Simulation summary

Compound & Space group & Case & Functional & Proportion of antimony p states at the top of the valence band of a free-standing single layer [%] & Relative As-s weight at the conduction band edge of the isolated layer [%] & As p contribution to the monolayer conduction band minimum [%] & Relative O-s weight at the conduction band edge of the isolated layer [%] & O p contribution to the monolayer conduction band minimum [%] & Relative Sb-s weight at the conduction band edge of the isolated layer [%] \\
\hline
SbAsO3 & P2_1/c & orbitals: As O Sb & r²SCAN+D4 & 14 & 1 & 21 & 12 & 11 & 0.0 \\